crystal; symmetry; system; theory; remark; formation energy [eV]
UPS; P4/nmm; neutral S-on-P antisite, 24-atom cell, from the pure elements; DFT-PBEsol; -; -0.3
Cu2NiSnO4; P2/m; neutral V_Ni center, 32-atom cell, from the pure elements; DFT-r2SCAN; -; 2.6
KNaMg2P2; P4mm; neutral Mg_i center, 24-atom cell, from the pure elements; MACE-MPA-0+D3(BJ) (machine-learned potential); -; 1.8
Nb4W3; P1; neutral W_Nb center (site 2 of 4), 35-atom cell, W-rich; DFT-HSE06; doubtful: it includes the strain energy of another functional's geometry; -0.1
FePtPdCu; I-4m2; neutral Cu_Fe center, 32-atom cell, from the pure elements; DFT-r2SCAN; -; 0.4
V10Ge7; P-31m; neutral Ge_i center, 34-atom cell, V-rich; DFT-r2SCAN; -; 2.0
Sc2FeAl4Si2; I4/mmm; neutral V_Sc center, 36-atom cell, from the pure elements; MACE-MPA-0 (machine-learned potential); -; 3.3
Mg2TaPd9; P4/mmm; neutral Pd vacancy (site 3 of 4), 24-atom cell, from the pure elements; DFT-r2SCAN; -; 1.6
MgIn2Se4; P-42m; neutral Cu_i center, 28-atom cell, from the pure elements; DFT-PBEsol; -; 0.7
Zr3PdZn8; Cm; neutral V_Zn center (site 1 of 4), 36-atom cell, from the pure elements; DFT (LDA); doubtful: it includes the strain energy of another functional's geometry; 1.6
Sr3La3ScSe8; R-3m; neutral V_Se center (6-fold site), 30-atom cell, from the pure elements; PET-OMat-S (machine-learned potential); -; 4.8
SnGe7; P-4m2; neutral V_Sn center, 32-atom cell, Ge-rich; DFT-PBEsol; -; 2.2
Hf2PtAl2; P4/mbm; neutral Pt interstitial, 40-atom cell, from the pure elements; DFT-PBEsol; -; -1.6
MgAgSn; I4/mmm; neutral V_Sn center, 30-atom cell, from the pure elements; DFT-HSE06; doubtful: it includes the strain energy of another functional's geometry; 0.6
Mo2STe3; P-6m2; neutral Mo_Te center (site 1 of 3), 48-atom cell, from the pure elements; SevenNet-l3i5 (machine-learned potential); doubtful: it includes the strain energy of another functional's geometry; 2.6
La2YIn3Te6; C2/m; neutral Te_i center, 36-atom cell, from the pure elements; DFT (LDA); doubtful: it includes the strain energy of another functional's geometry; 0.5